BeO (beryllium monoxide) (F-43m, No. 216), pressurized to 8 GPa / r²SCAN / unit cell dimension a: 3.759 Å / D_calc: 3.129 g/cc / mean nearest-neighbor separation: 1.628 Å / shortest Be nearest-neighbour distance: 1.628 Å / maximum first-shell Be–neighbour separation r_max: 1.628 Å / volume change: -3.338 % [lab value: BeO (P63mc) at ambient pressure: density 2.9 g/cm³ (293 K)]